DFT results

## orthorhombic hafnium tantalum titanium nitride (HfTaTi2N4) (Cmmm)
TM results
mean density of states in a window of roughly ±0.2 eV centred on EF: 0.421 states/eV per atom

## hexagonal Mn3Ge, -2.25% axial strain in the [0001] direction
AM05 results
mean density of states in a window of roughly ±0.2 eV centred on EF: 1.237 states/eV per atom
spin polarization P close to the Fermi level: -4.34 %
largest single-site spin moment (m_max): 2.916 μ_B
observed: unstrained Mn3Ge (hexagonal, P63/mmc): ordered moment 2 μB (for Mn, neutron diffraction)

## cubic Ir-Co compound IrCo7 (Fm-3m)
r2SCAN+rVV10 results
mean density of states in a window of roughly ±0.2 eV centred on EF: 0.739 states/eV per atom
spin polarization P close to the Fermi level: -55.38 %
largest single-site spin moment (m_max): 1.987 μ_B

## monoclinic tin germanide (SnGe) (C2/m)
MS0 results
mean density of states in a window of roughly ±0.2 eV centred on EF: 0.425 states/eV per atom
mean Fermi speed: 10.30 10⁵ m/s

## monoclinic Ca2N2H (C2/c)
MVS results
mean density of states in a window of roughly ±0.2 eV centred on EF: 0.297 states/eV per atom

## Cu2Te2S (C2/m), +1.5% biaxial strain in the (001) plane
optB86b-vdW results
mean density of states in a window of roughly ±0.2 eV centred on EF: 0.439 states/eV per atom

## Ca2NiPdIn4 (Amm2)
r²SCAN results
mean density of states in a window of roughly ±0.2 eV centred on EF: 0.394 states/eV per atom

## tetragonal Ti-Pd-Ni-Au compound TiPdNiAu (I-4m2)
GGA-PBEsol results
mean density of states in a window of roughly ±0.2 eV centred on EF: 0.397 states/eV per atom
mean Fermi speed: 4.449 10⁵ m/s
isotropic shear modulus μ (Hill approximation): 77.47 GPa
Young's modulus (Voigt–Reuss–Hill average): 205.9 GPa
C11: 254.5 GPa
C12: 187.0 GPa